{"compound": "bare (110)-oriented molybdenum surface", "system": "surface Mo atom (bonded to 10 Mo, and to 2 Si of the adsorbate; 0.2 Å above the adsorbate-free surface's top heavy atom) beside the adsorbed product of the step Si2H6 → SiH3* + SiH3*, coverage 0.89 × 10¹⁴ cm⁻²", "method": "PBEsol ΔSCF on r2SCAN+rVV10 geometries", "remark": "its lab check passed, but had no case like this; the product may have lower forms", "binding energy of the Mo 3d5/2 photoemission line (zero at the Fermi level, calibrated using one measured line) [eV]": 227.70, "Mo 3d5/2 CLS relative to the substrate component [eV]": -0.20}